crystal & case & functional & remark & result \\
\hline
perovskite CaTiO3 with 2 Gd for Ca and 1 Ca vacancy in 8 formula units & lowest arrangement found, stress-free, space group Pm & r2SCAN+rVV10 & not checked against measurements & mean distance between gadolinium and its coordinating neighbours 2.405 Å; minimum bond length around Gd 2.292 Å; CN_eff(Gd) 7.8; maximum Gd displacement from the ideal position 0.34 Å; mean distance between calcium and its coordinating neighbours 2.455 Å; minimum bond length around Ca 2.290 Å \\
perovskite GdScO3 & (111) film at 0% biaxial strain, space group P21/c & r2SCAN+rVV10 & not checked against measurements; functionals give different space groups & mean distance between gadolinium and its coordinating neighbours 2.367 Å; minimum bond length around Gd 2.264 Å; CN_eff(Gd) 6; maximum Gd displacement from the ideal position 0.34 Å; mean distance between scandium and its coordinating neighbours 2.100 Å; minimum bond length around Sc 2.094 Å \\